At the r2SCAN level, the lanthanum tungsten oxide La$_{2}$W$_{3}$O$_{12}$ (C2/c) shows a density of 6.56 g/cm³, an energy above competing phases of -1 meV/atom and a cohesive energy of 6.74 eV/atom. In the lab, it shows a density of 6570 kg/m³.
According to r2SCAN, murdochite-type MnNi$_{6}$O$_{8}$ has a density of 6.24 g/cm³, an energy above competing phases of 7 meV/atom and a cohesive energy of 4.94 eV/atom.
At the r2SCAN level, Sr (Fm$\bar{3}$m) shows a density of 2.57 g/cm³, a cohesive energy of 1.79 eV/atom and a states at Fermi level of 1.54 per eV per atom. Measurements on it find a density of 2540 kg/m³ (293 K) and a cohesive energy of 39 kcal/mol (0 K, sublimation energy).
According to r2SCAN, Sc$_{4}$AsS$_{3}$ (I4/mmm) has a density of 3.95 g/cm³, an energy above competing phases of 9 meV/atom, a cohesive energy of 5.47 eV/atom and a states at Fermi level of 0.45 per eV per atom.
At the r²SCAN+rVV10 level, Hg$_{3}$AsF$_{6}$ (P$\bar{3}$1m) shows a density of 8.26 g/cm³, an energy above competing phases of 14 meV/atom, a cohesive energy of 2.79 eV/atom and a states at Fermi level of 0.08 per eV per atom.
At the r2SCAN level, the niobium indium carbide Nb$_{2}$In$_{4}$C$_{5}$ (R$\bar{3}$m) shows a density of 7.27 g/cm³, an energy above competing phases of 824 meV/atom, a cohesive energy of 4.91 eV/atom and a states at Fermi level of 0.25 per eV per atom.
According to r²SCAN+rVV10, SiSe$_{2}$O$_{8}$ (C2/c) has a density of 3.66 g/cm³, an energy above competing phases of 178 meV/atom and a cohesive energy of 4.08 eV/atom.
At the r2SCAN level, AgBi3 (Imm2) shows a density of 10.30 g/cm³, an energy above competing phases of 176 meV/atom, a cohesive energy of 2.25 eV/atom and a states at Fermi level of 0.44 per eV per atom.